{"formula": "PuNbO₄", "sg": "C2/c, #15", "xc": "r²SCAN shifted to the HSE06 gap", "calculated offset of the absorption onset above the band gap [eV]": 0.07, "E_onset (direct absorption, α = 10/μm) [eV]": 3.02, "direct absorption coefficient at 589 nm [per μm]": 0.00, "η_max of an ideal 0.5 μm thick solar cell (direct transitions only) [%]": 8.5}
{"formula": "Pd₉GaSn₂", "sg": "I4mm, #107", "xc": "r2SCAN", "dNN(Pd–Pd) [Å]": 2.70, "minimum Pd–Ga interatomic distance [Å]": 2.71, "minimum Pd–Sn interatomic distance [Å]": 2.80}
{"formula": "KAgThCl₆", "sg": "P3̄1c, #163", "xc": "r²SCAN+rVV10", "zz component of the K electric-field-gradient tensor in its principal axis system [×10²¹ V/m²]": -0.194, "η of the EFG at K": 0.00, "abs(CQ) for K [MHz]": 0.282, "frequency of the uppermost K NQR line [MHz]": 0.141, "zz component of the Ag electric-field-gradient tensor in its principal axis system [×10²¹ V/m²]": 0.132, "η of the EFG at Ag": 0.00}
{"formula": "Y₃Cu₂Ge₄", "sg": "C2/m, #12", "xc": "r2SCAN", "imaginary part of the interband dielectric function at 3 eV": 12, "imaginary part of the interband dielectric function at 5 eV": 9.1}
{"formula": "C₄H₁₆I₄N₂O₂Pb", "sg": "P2₁/c, #14", "xc": "r²SCAN+rVV10", "second-order elastic constant C46 [GPa]": -1.9}
{"formula": "LaAgTe₂", "sg": "Amm2, #38", "xc": "r²SCAN+rVV10", "average electron effective mass [m_0]": 0.34}
{"formula": "Li₂PbPuCl₈", "sg": "P1̄, #2", "xc": "r²SCAN+rVV10 shifted to the HSE06 gap", "index of refraction at 589 nm along a principal axis tilted 34° from b": 1.85, "principal refractive index at 589 nm (36° from a)": 1.96, "refractive index (589 nm, 15° from c)": 2.00}
{"formula": "Zr₂IrZn", "sg": "Amm2, #38", "xc": "r2SCAN", "CIE 1976 lightness": 79, "color coordinate a*": 1, "CIELAB b* (+ yellow, − blue)": 6, "chroma in the CIE L*a*b* colour space": 6}